Calculated properties

- MgZnS2(001) slab [Pnma, No. 62], 6.9 Å slab: HISS calculated band gap 4.38 eV
- Cs2MgBrCl3 [Immm, No. 71]: DFT (r2SCAN) calculated band gap 5.14 eV
- Nb4Ir5Zn [P4/mmm, No. 123]: hybrid DFT (HSE06) calculated band gap 0.00 eV
- MgHf2C(11-20) slab [R3m, No. 160], 9.8 Å slab: HISS calculated band gap 0.00 eV
- GeSeTe [P3m1, No. 156], sheet, 1 ML: HSE06+D3(BJ) calculated band gap 0.00 eV
- Sr5TaSb3O15 [P3m1, No. 156]: hybrid DFT (HSE06) calculated band gap 2.95 eV
- RaSrCdSb2(110) slab [Cmc2_1, No. 36], 9.4 Å slab: HISS calculated band gap 1.39 eV
- SrMgCl4 [Cmmm, No. 65]: DFT (r2SCAN) calculated band gap 5.03 eV